First-principles data

At the r²SCAN on r²SCAN+rVV10 geometries level, an I atom (bonded to Hf of the surface) of intact adsorbed SiI4 on hydroxylated (-111) face of monoclinic-phase HfO2 bearing 2.3 terminal and 2.3 bridging OH groups per square nanometer (coverage = 0.76/nm2) (remark: partly dissociated, with a bond stretched by over 18%; at best metastable, as a reacted form is lower) shows a net Bader charge of the iodine atom in the ground state of -0.52 e, a Bader atomic charge q(I) in the core-hole final state, hole charge counted of 0.08 e and an increase in the adsorbate's Bader electron population with the core hole (an overestimate of the charge transfer) of 0.20. At the r²SCAN on r²SCAN+rVV10 geometries level, an I atom (in H2ISi; bonded to Si) of reacted SiH2I2 (split into H2ISi (on N) and I (with no bond to the surface)) on NH2/H-terminated Si(100)-(2×1) (one of each per dimer, all NH2 on the same side of the dimer row) (coverage = 0.85/nm2) (remark: other products may be lower) shows a net Bader charge of the iodine atom in the ground state of -0.57 e, a Bader atomic charge q(I) in the core-hole final state, hole charge counted of 0.11 e and an increase in the adsorbate's Bader electron population with the core hole (an overestimate of the charge transfer) of 0.16. According to r²SCAN, I trapped at a vacancy of Ti in titanium disilicide (Cmcm) (I with 10 Si and 3 Ti neighbors, one Si having left its site to become an antisite on the Ti sublattice) has a q_Bader(I) of -0.55 e and a QTAIM atomic basin volume of I of 22.4 Å³.